Simulation summary

Crystal, Symmetry, Case, Theory, Remark, Ionization energy [eV]
PtOF2, -, "Cl substituting for F (2-fold site) in a sheet, 1 in 16", SOGGA, doubtful, 7.99
KIrF₆, R3̄m, "(112̄0) surface plane, 11.4 Å thick film", HSE, -, 8.50
CdSn₅Se₆, C2/m, "(010) surface plane, 18.8 Å thick film", TM, -, 4.36
Ag₂SiAs₂, I4̄2d, "(110) surface plane, 12.0 Å thick film", LDA, -, 5.24
La₂CoAlO₆, R3̄, "(112̄0) surface plane, 10.7 Å thick film", HSE, -, 6.84
Al2NP, Pmc21, "(110) surface, 15.1 Å film", HLE17, -, 6.40
HgZnSe2, I-42d, "(110) surface, 4.2 Å film", HLE16, -, 7.25
PtSe₂, R3̄m, "ultrathin sheet, thickness of 3 layers", optB88-vdW, -, 5.17